[DFT-r2SCAN] amorphous InGaZnO4, O atom (bonded to 1 In and 2 Ga; 3.51 Å from the defect) at interstitial H (charge -1; as a hydroxyl; nearest metals Ga at 2.6 Å, Zn at 2.6 Å, Zn at 2.8 Å, In at 2.9 Å and In at 3.1 Å) (remark: not checked against measurements; a learned potential made the glass; metals trap two of the electrons, and in HSE06 such forms are almost never as stable as charge +1; without the cell's charged background, about 0.2 eV higher per unit of positive charge; with the core hole its sign may differ): initial-state O 1s binding energy relative to the average for oxygen in the defect-free film = -0.26 eV, defect-induced initial-state shift in the O 1s binding energy of the same atom = 0.02 eV